Simulation summary

GdCr2Ge2 (I4/mmm, #139) by DFT-r2SCAN -> largest atomic moment 7.10 μB, magnetisation 0.90 T, size of the spin polarisation at Fermi level 24 %, lead of parallel spins over the best other order -206.4 meV per magnetic atom
HfVFe2 (Fm-3m, #225) by DFT-PBEsol -> largest atomic moment 0.70 μB, magnetisation 0.20 T, size of the spin polarisation at Fermi level 61 %, lead of parallel spins over the best other order 6 meV per magnetic atom
Sc4GaTe2 (I4/mcm) by DFT-PBE -> largest atomic moment 0.34 μB, magnetisation 0.16 T, size of the spin polarisation at Fermi level 18 %, lead of parallel spins over the best other order 2.1 meV per magnetic atom
TiMnIr2 (Fm-3m, #225) by DFT-PBE -> largest atomic moment 3.70 μB, magnetisation 0.97 T, size of the spin polarisation at Fermi level 20 %, lead of parallel spins over the best other order 23 meV per magnetic atom
CuSnF7 (Imma, #74) by DFT-r2SCAN -> largest atomic moment 1.19 μB, magnetisation 0.00 T, lead of parallel spins over the best other order -69 meV per magnetic atom
LaCeSc2O6 (Pmc21, #26) by r²SCAN+U -> largest atomic moment 0.93 μB, magnetisation 0.00 T, lead of parallel spins over the best other order -1 meV per magnetic atom
CaMgCo2O6 (C2/c, #15) by DFT-r2SCAN -> largest atomic moment 2.77 μB, magnetisation 0.00 T, lead of parallel spins over the best other order -333 meV per magnetic atom
CuVF7 (Imma, #74) by r²SCAN+U -> largest atomic moment 0.76 μB, magnetisation 0.00 T, lead of parallel spins over the best other order -28.7 meV per magnetic atom